Simulation summary

formula & space group & system & method & remark & result \\
\hline
monoclinic zirconium dioxide & - & complex formed by Y incorporated on the Zr sublattice and N incorporated on the O sublattice, charge +1, spin 1/2, on the O site with 3 Zr at a mean 2.09 Å, about C1 symmetry, nucleus: O with 3 Zr at 2.07 to 2.12 Å, 2.71 Å from the atom with the most spin & r²SCAN on HSE06 geometries & in a test radical the isotropic part was over 25% off the all-electron value & isotropic hyperfine interaction with the oxygen-17 nucleus -10.8 MHz; ¹⁷O dipolar hyperfine coupling T (A∥ = a_iso + 2T) -5.21 MHz \\
monoclinic hafnia & P21/c & complex formed by Sr incorporated on the Hf sublattice and N incorporated on the O sublattice, charge +2, spin 1/2, on the O site with 3 Hf at a mean 2.08 Å, about C1 symmetry, nucleus: O with 4 Hf at 2.09 to 2.28 Å, 2.43 Å from the atom with the most spin & PBEsol on HSE06 geometries & - & isotropic hyperfine interaction with the oxygen-17 nucleus -11.4 MHz; ¹⁷O dipolar hyperfine coupling T (A∥ = a_iso + 2T) -3.77 MHz; ¹⁷O quadrupolar coupling constant CQ -0.90 MHz; spin density integrated over the atom's Voronoi cell 0.022 electrons \\
corundum (aluminum oxide) & - & Ni interstitial, charge +3, spin 1/2, about Ci symmetry, nucleus: O with 1 Ni at 1.85 Å and 4 Al at 1.92 to 2.20 Å, 1.85 Å from the atom with the most spin, mean of 2 alike & r²SCAN on HSE06 geometries & in a test radical the isotropic part was over 25% off the all-electron value & isotropic hyperfine interaction with the oxygen-17 nucleus -10.7 MHz; ¹⁷O dipolar hyperfine coupling T (A∥ = a_iso + 2T) -0.86 MHz \\
HZO & Pc & complex formed by Ti incorporated on the Hf sublattice and C incorporated on the O sublattice, polar orthorhombic phase, Hf and Zr in alternate (001) planes, charge +1, spin 1/2, on the O site with 2 Hf and 1 Zr at a mean 2.11 Å, about C1 symmetry, nucleus: O with 1 Ti at 1.96 Å, 2 Zr at 2.14 to 2.28 Å and 1 Hf at 2.26 Å, 2.65 Å from the atom with the most spin & PBEsol on HSE06 geometries & this charge is never the stable one & isotropic hyperfine interaction with the oxygen-17 nucleus -9.54 MHz; ¹⁷O dipolar hyperfine coupling T (A∥ = a_iso + 2T) -4.04 MHz; ¹⁷O quadrupolar coupling constant CQ -0.82 MHz; spin density integrated over the atom's Voronoi cell 0.027 electrons \\
β-gallium(III) oxide & - & complex formed by an O vacancy and Li incorporated on the Ga sublattice, charge -1, spin 1/2, on the O site with 3 Ga at a mean 1.91 Å and the Ga site with 6 O at a mean 2.00 Å, about C1 symmetry, nucleus: O with 3 Ga at 1.84 to 1.94 Å, 1.86 Å from the atom with the most spin & r²SCAN on HSE06 geometries & this charge is never the stable one; in a test radical the isotropic part was over 25% off the all-electron value & isotropic hyperfine interaction with the oxygen-17 nucleus -57.4 MHz; ¹⁷O dipolar hyperfine coupling T (A∥ = a_iso + 2T) -12.1 MHz \\